{"formula": "Mg4Sb2O9", "sg": "P-3c1", "case": "(11-22) surface", "xc": "r2SCAN+rVV10", "remark": "may be polar", "surface energy [J m⁻²]": 2.2}